{"compound": "NbIr (100)/ZrTe2 (0001) stack", "method": "r²SCAN+rVV10", "interfacial work of separation [J m-2]": 1.73, "shortest interatomic distance across the interface [Å]": 2.79, "junction contact potential [eV]": -1.24}
{"compound": "I4/mcm Fe2B(101) on I4/mmm HfH2(112)", "method": "r²SCAN+rVV10", "interfacial work of separation [J m-2]": 3.44, "shortest interatomic distance across the interface [Å]": 1.74, "junction contact potential [eV]": 0.82}
{"compound": "CaO (100)/Ba2ZrS4 (001) stack", "method": "r²SCAN+rVV10", "interfacial work of separation [J m-2]": 0.49, "shortest interatomic distance across the interface [Å]": 2.92, "interfacial dipole [eV]": -0.64}
{"compound": "Ar (100)/CaSb2O6 (10-12) stack", "method": "r²SCAN+rVV10", "interfacial work of separation [J m-2]": 0.14, "shortest interatomic distance across the interface [Å]": 3.12, "interfacial dipole [eV]": -0.26}
{"compound": "PrMg (100)/t-ZrO2 (001) stack", "method": "r²SCAN+rVV10", "remark": "this method failed a lab check: work of separation", "interfacial work of separation [J m-2]": 1.54}
{"compound": "rhombohedral InSe (0001)/Bi2Se3 (0001) stack", "method": "r²SCAN+rVV10", "interfacial work of separation [J m-2]": 0.27, "shortest interatomic distance across the interface [Å]": 3.74, "interfacial dipole [eV]": 0.00}
{"compound": "BaAg5 (11-21)/PrMg2 (111) stack", "method": "r²SCAN+rVV10", "interfacial work of separation [J m-2]": 1.63, "shortest interatomic distance across the interface [Å]": 2.73, "junction contact potential [eV]": 0.10}
{"compound": "cubic GeTe (110)/cubic LaAlO3 (110) stack", "method": "r²SCAN+rVV10", "interfacial work of separation [J m-2]": 0.59, "shortest interatomic distance across the interface [Å]": 1.93, "interfacial dipole [eV]": 0.83}
{"compound": "P42/mnm IrO2(100) on Pnma Ir2Si(010)", "method": "r²SCAN+rVV10", "interfacial work of separation [J m-2]": 3.44, "shortest interatomic distance across the interface [Å]": 1.68, "junction contact potential [eV]": 0.89}
{"compound": "P63/mmc Tl(10-10) on I4/mcm SrS2(112)", "method": "r²SCAN+rVV10", "remark": "this method failed a lab check: work of separation", "interfacial work of separation [J m-2]": 0.56}
{"compound": "Cu2CdSiS4 (010)/FeSi2 (110) stack", "method": "r²SCAN+rVV10", "interfacial work of separation [J m-2]": 1.14, "shortest interatomic distance across the interface [Å]": 2.32, "interfacial dipole [eV]": -0.55}
{"compound": "BaZrN2 (001)/Pb2ZrTiO6 (110) [perovskite (100)] stack", "method": "r²SCAN+rVV10", "interfacial work of separation [J m-2]": 2.99, "shortest interatomic distance across the interface [Å]": 2.03, "interfacial dipole [eV]": -2.65}
{"compound": "TiSi2 (111) [Fddd]/NiO (100) stack", "method": "r²SCAN+rVV10", "remark": "this method failed a lab check: work of separation", "interfacial work of separation [J m-2]": 1.35}
{"compound": "TaMoN (001)/TiN (100) stack", "method": "r²SCAN+rVV10", "interfacial work of separation [J m-2]": 3.33, "shortest interatomic distance across the interface [Å]": 2.13, "junction contact potential [eV]": -0.15}
{"compound": "V3Sb (100)/TiSb2 (110) stack", "method": "r²SCAN+rVV10", "interfacial work of separation [J m-2]": 2.72, "shortest interatomic distance across the interface [Å]": 2.52, "junction contact potential [eV]": -1.31}
{"compound": "In2O3 (0001) (corundum type)/Rh (111) interface", "method": "r²SCAN+rVV10", "remark": "this method failed a lab check: a work of adhesion's change between two substrates", "interfacial work of separation [J m-2]": 1.45, "work of adhesion (limited to the metal's work of cohesion) [J m-2]": 1.45, "contact angle (CA) [deg]": 117}
{"compound": "V3S (100)/AlSb (110) stack", "method": "r²SCAN+rVV10", "remark": "this method failed a lab check: work of separation", "interfacial work of separation [J m-2]": 1.82}
{"compound": "Cmcm Gd3NbO7(100) on Fddd Sc2S3(001)", "method": "r²SCAN+rVV10", "interfacial work of separation [J m-2]": 2.33, "shortest interatomic distance across the interface [Å]": 2.01}
{"compound": "PdHg (101)/NbB (010) stack", "method": "r²SCAN+rVV10", "interfacial work of separation [J m-2]": 3.43, "shortest interatomic distance across the interface [Å]": 2.47, "junction contact potential [eV]": 0.62}
{"compound": "WC (10-10)/TiN (100) stack", "method": "r²SCAN+rVV10", "interfacial work of separation [J m-2]": 2.28, "shortest interatomic distance across the interface [Å]": 2.14, "junction contact potential [eV]": 2.78}
{"compound": "CoPt (101)/Mg3Sb2 (0001) stack", "method": "r²SCAN+rVV10", "remark": "this method failed a lab check: work of separation", "interfacial work of separation [J m-2]": 1.87}
{"compound": "Zn3P2 (101)/trigonal La2O3 (0001) stack", "method": "r²SCAN+rVV10", "interfacial work of separation [J m-2]": 1.28, "shortest interatomic distance across the interface [Å]": 2.00, "interfacial dipole [eV]": 1.42}
{"compound": "molybdenum disilicide-type MoSi2 (101)/Al (111) interface", "method": "r²SCAN+rVV10", "interfacial work of separation [J m-2]": 2.47, "work of adhesion (limited to the metal's work of cohesion) [J m-2]": 2.06, "contact angle (CA) [deg]": 0, "interfacial distance [Å]": 1.94}
{"compound": "NdTe (100)/TiSe2 (0001) stack", "method": "r²SCAN+rVV10", "interfacial work of separation [J m-2]": 1.38, "shortest interatomic distance across the interface [Å]": 2.83, "junction contact potential [eV]": -2.34}